Q: What does HSE06 give for CoPtCu4Al in Pm (remark: doubtful: the cell isn't fully relaxed)?
A: The density of states within about 0.4 eV of the Fermi level is 0.284 states/eV per atom, the spin polarisation near the Fermi level is -12.58 %, the largest spin moment on one atom is 2.407 μB and the energy of mixing from Pt2Cu4Al and Co2Cu4Al in the R3m structure is -54.22 meV/atom.

Task: estimate the BEEF-vdW result for a sheet of As2O3 in C2 (4 layers).
Answer: hole mass (harmonic mean over directions) 1.111 m_e

Task: estimate the r2SCAN result for VAu5 in P2/m.
Answer: density of states within about 0.4 eV of the Fermi level 0.453 states/eV per atom, spin polarisation near the Fermi level 19.87 %, shear modulus (Hill average) 32.74 GPa, Young's modulus (Hill average) 91.37 GPa, largest spin moment on one atom 2.553 μB and Poisson's ratio (Hill average) 0.395

Q: What does r2SCAN+SOC give for NbW2Mo in F-43m?
A: The formation energy is -0.1 eV per atom.

Q: What does PBEsol give for a (110)-oriented surface of CaC2-type CeC2 (15.7 Å thick film) (remark: doubtful: the average over energy may be far from the value at the Fermi level itself, and can even change the other way)?
A: The density of states within about 0.2 eV of the Fermi level is 1.669 states/eV per atom.

Task: estimate the r2SCAN result for a (010)-oriented surface of Pt6Ni5Si in Cmmm (11.5 Å thick film).
Answer: mean distance to the nearest neighbour 2.551 Å, distance between the film's outermost nuclei 9.962 Å and shortest distance between two atoms 2.514 Å

Q: What does MACE-MPA-0 (machine-learned potential) give for neutral Vac_N (next to 6 Hf) in Hf2VN3 in P-3m1 (24-atom supercell, referenced to the pure elements)?
A: The formation energy is 3.3 eV.

Q: What does HSE06 give for a (010)-oriented surface of AgIn5 in Cmmm (13.1 Å thick film) (remark: doubtful: it includes the strain energy of another functional's geometry)?
A: The surface energy is 0.4 J/m².

Task: estimate the r2SCAN+SOC result for Au_Hf (4-fold site) in Hf3Si2 in P4/mbm (1 of 24 replaced) (remark: doubtful: it includes the strain energy of another functional's geometry).
Answer: substitution energy 0.9 eV

Task: estimate the LDA result for InAl2C in P63/mmc (remark: doubtful: it includes the strain energy of another functional's geometry).
Answer: formation energy 0.0 eV per atom

Q: What does PBEsol+SOC give for a (100)-oriented surface of BaMnP in P4/nmm (3.8 Å thick film)?
A: The density of states within about 0.2 eV of the Fermi level is 0.858 states/eV per atom, the largest spin moment on one atom is 2.330 μB and the largest orbital moment on one atom, in size is 0.018 μB.

Q: What does r2SCAN give for Ga_B in Pt3B2 in R-3c (1 of 16 replaced)?
A: The lattice constant a is 5.973 Å, the lattice constant c is 12.17 Å, the mean distance from the doped site to its 7 nearest neighbours is 2.549 Å and the change in volume per atom is 2.050 %.

Task: estimate the HSE06 result for a (11-20)-oriented surface of YAgS2 in P3m1 (10.0 Å thick film).
Answer: ionization energy 5.6 eV

Q: What does HISS+SOC give for the (110) surface of MgYNiCu in F-43m (11.4 Å film)?
A: The work function is 3.2 eV.

Q: What does MACE-MPA-0 (machine-learned potential) give for a (10-10)-oriented surface of MgLaZn in P-62m (6.4 Å thick film)?
A: The surface energy is 0.9 J/m².

Q: What does r2SCAN give for MgCd4S3Se2 in P1?
A: The lattice constant a is 4.204 Å, the lattice constant b is 5.932 Å and the lattice constant c is 11.10 Å.